Compound, Space group, System, Method, Result
(112̄0)-oriented MgZnSSe surface, P3m1, t_film = 16.1 Å, HSE06@PBE, E_vac − E_VBM 6.7 eV
ZrSn₂S₆, C2/m, "two-dimensional structure, 2-layer", GLLB-SC, hole effective mass m_h* harmonically averaged over directions 0.523 mₑ
In, -, "(110) film, about 13 Å thick", DFT-LDA, work function 4.1 eV
CuIrAl, Pmmm, -, GGA-PBEsol, density of states N(E) averaged over approximately E_F ± 0.4 eV 0.354 states/eV per atom